First-principles data

Formula; System; Theory; Remark; BE(W 4f7/2) relative to the Fermi edge with single-line experimental calibration [eV]; W 4f7/2 CLS relative to the substrate component [eV]
half-monolayer (2×1) phase of O in triply coordinated sites on W(110); "surface W atom (bonded to 2 O and 10 W, and to C of the adsorbate; 1.2 Å below the adsorbate-free surface's top heavy atom) beside reacted Mo(CO)6 (split into C5MoO5 (on O) and CO (on W)), 0.88 nm⁻² coverage"; PBEsol ΔSCF on r²SCAN+rVV10 geometries; "its lab check passed, but had no case like this; other products may be lower"; 31.67; 0.28